According to HSE03, MgLaRhGe2 (#119) (remark: without LO-TO splitting) has a highest optical phonon frequency at Γ of 309 cm⁻¹.
At the PET-OMAD-S (machine-learned potential) level, ordered Ta0.75Nb0.25W (#123) (remark: without LO-TO splitting) shows a highest optical phonon frequency at Γ of 225 cm⁻¹.
At the HSE06 level, ZnCo2Ga (Fm-3m) (remark: without LO-TO splitting) shows a highest optical phonon frequency at Γ of 260 cm⁻¹.
At the PBEsol level, NiAs-type NbS (-1.5% biaxial strain in the (10-10) plane) (remark: without LO-TO splitting) shows a highest optical phonon frequency at Γ of 410 cm⁻¹.
According to r2SCAN+D3(BJ)-ATM, ordered Sr0.5Ca0.5O (#141) (+1.5% uniaxial strain along [110]) (remark: without LO-TO splitting) has a highest optical phonon frequency at Γ of 363 cm⁻¹.
At the PBEsol level, Ba2Y2O5 (C2/m) (-4.5% uniaxial strain along [100]) (remark: without LO-TO splitting) shows a highest optical phonon frequency at Γ of 519 cm⁻¹.
According to r²SCAN, Au2AsPO8 (C2) (+3.6% uniaxial strain along [010], other dimensions held) (remark: without LO-TO splitting) has a highest optical phonon frequency at Γ of 1029 cm⁻¹.
At the LDA level, SnGe4C (P3m1) (remark: without LO-TO splitting) shows a highest optical phonon frequency at Γ of 631 cm⁻¹.
According to PBEsol, IrAsS (#198) (on the lattice of IrSbS) (remark: without LO-TO splitting) has a highest optical phonon frequency at Γ of 324 cm⁻¹.
According to r²SCAN, Ag2GeSe2Te (#36) (remark: without LO-TO splitting) has a highest optical phonon frequency at Γ of 282 cm⁻¹.
According to r²SCAN, chalcopyrite MgGeAs2 (at 3 GPa) (remark: without LO-TO splitting) has a highest optical phonon frequency at Γ of 313 cm⁻¹.
According to PBEsol, CdZn2O3 (#156) (remark: without LO-TO splitting) has a highest optical phonon frequency at Γ of 562 cm⁻¹.
According to r²SCAN, La3InS6 (#146) (remark: without LO-TO splitting) has a highest optical phonon frequency at Γ of 307 cm⁻¹.
According to r²SCAN, Cr2Tl (#139) (remark: without LO-TO splitting) has a highest optical phonon frequency at Γ of 342 cm⁻¹.
According to r²SCAN, ZnSc2SnN4 (#82) (remark: without LO-TO splitting) has a highest optical phonon frequency at Γ of 638 cm⁻¹.
According to r2SCAN+D3(BJ), SiH3Br (#36) (at 1 GPa) (remark: without LO-TO splitting) has a highest optical phonon frequency at Γ of 2316 cm⁻¹.